DFT results

Task: estimate the PET-OMat-S (machine-learned potential) result for Ni2Pt3Fe2 in I4mm, tetragonal (remark: without LO-TO splitting).
Answer: top zone-centre optical mode 248 cm⁻¹